Simulation summary

With HSE06 hybrid DFT, we obtain for a Ti atom occupying a Hf lattice site complexed with an O vacancy in monoclinic hafnium(IV) oxide (P2₁/c) (charge -2, spin 1, on the O site with 4 Hf at a mean 2.20 Å, about C1 symmetry, nucleus: Ti with 6 O at 2.13 to 2.29 Å, part of the defect and with the most spin) a net spin on the atom (in its Voronoi cell) of 1.613 electrons, a net s spin on the atom (in its PAW sphere) of 0.011 electrons, a net p spin on the atom (in its PAW sphere) of 0.015 electrons and a net d spin on the atom (in its PAW sphere) of 1.434 electrons.
With DD-PBE0 on HSE06 geometries, we obtain for a C atom occupying a N lattice site complexed with O at an interstitial site in β-trisilicon tetranitride (P6₃/m) (charge +2, spin 1/2, on the N site with 3 Si at a mean 1.73 Å, about C1 symmetry, nucleus: Si with 4 N at 1.70 to 1.92 Å, 2.75 Å from the atom with the most spin) a net spin on the atom (in its Voronoi cell) of 0.024 electrons.